First-principles data

At the r²SCAN level, Cu2HgS (space group I-42d) shows a me* of 0.33 m0. According to r²SCAN, cubic NaEuIrH6 (space group F-43m, cubic) has a me* of 0.62 m0. According to r2SCAN+rVV10, monoclinic Ba2As2Te5 (space group P21, monoclinic) has a me* of 0.53 m0. At the r2SCAN+U+rVV10 level, triclinic KCd2MnBr8 (space group P-1, triclinic) shows a me* of 4.00 m0. At the r2SCAN+rVV10 level, monoclinic C8H8N4O2S (space group Cc, monoclinic) shows a me* of 6.50 m0. At the r2SCAN+U level, monoclinic CuMn5(PO4)4 (space group P21, monoclinic) shows a me* of 3.70 m0. According to r2SCAN+rVV10, RhGeS3 (space group C2/m) has a me* of 0.53 m0. According to r²SCAN, trigonal Li3GdSb2 (space group P-3m1, trigonal) has a me* of 0.35 m0. According to r²SCAN, monoclinic lanthanum oxysulphate (space group C2/c, monoclinic) has a me* of 2.00 m0. According to r²SCAN, tetragonal BeCdGe2P4 (space group I-4, tetragonal) has a me* of 0.31 m0. According to r²SCAN, Cu2F5 (space group C2/c) has a me* of 1.70 m0. According to r²SCAN, monoclinic silver bichromate (space group C2/m, monoclinic) has a me* of 2.30 m0. According to r2SCAN+U, Li2CoSiO4 (space group Pna21) has a me* of 42.00 m0. At the r2SCAN+rVV10 level, triclinic C6H8B2O4 (space group P-1, triclinic) shows a me* of 1.40 m0. At the r2SCAN+rVV10 level, triclinic RbNaCuBr4 (space group P-1, triclinic) shows a me* of 2.30 m0. At the r2SCAN+rVV10 level, monoclinic C4S6 (space group P21/c, monoclinic) shows a me* of 2.20 m0.